Simulation summary

r²SCAN gives cubic Li$_{2}$TiF$_{6}$ (space group Fm$\bar{3}$m) a formation enthalpy of -3.21 eV atom⁻¹. PET-OMat-S (machine-learned potential) gives Zn2Cd2SSe2Te (space group Amm2) a formation enthalpy of -0.59 eV atom⁻¹. PET-OMat-S (machine-learned potential) predicts that MgWSe4 (space group P2/c) has a formation enthalpy of -0.43 eV atom⁻¹. HSE gives cubic CoMgSb (space group F$\bar{4}$3m) a formation enthalpy of 0.01 eV atom⁻¹. AM05 gives Mg2HgZn2S5 (space group R3m) a formation enthalpy of -0.95 eV atom⁻¹. r²SCAN gives orthorhombic LiGeNO (space group Pmmn) a formation enthalpy of -1.12 eV atom⁻¹. vdW-DF-cx predicts that rhombohedral Cu$_{2}$SnSb (space group R3m) (remark: doubtful: it includes the strain energy of another functional's geometry) has a formation enthalpy of 0.23 eV atom⁻¹. AM05 predicts that monoclinic Sc$_{3}$Co$_{6}$In$_{2}$Ga (space group C2/m) (remark: doubtful: it includes the strain energy of another functional's geometry) has a formation enthalpy of -0.28 eV atom⁻¹. PET-OMat-S (machine-learned potential) gives orthorhombic SrCaZnBiAs (space group Cmc2$_{1}$) a formation enthalpy of -0.83 eV atom⁻¹. HSE predicts that orthorhombic SeO$_{2}$ (space group P2$_{1}$2$_{1}$2$_{1}$) (remark: doubtful: it includes the strain energy of another functional's geometry) has a formation enthalpy of -0.59 eV atom⁻¹. When SeO2 (P42/mbc) is measured, the formation enthalpy is -0.7787 eV/atom (298 K). rev-vdW-DF2 predicts that SnGe5S2Te4 (space group Cm) (remark: doubtful: it includes the strain energy of another functional's geometry) has a formation enthalpy of -0.22 eV atom⁻¹. GGA-PBEsol predicts that tetragonal Ag$_{2}$HgO$_{4}$ (space group I4$_{1}$/a) has a formation enthalpy of -0.16 eV atom⁻¹.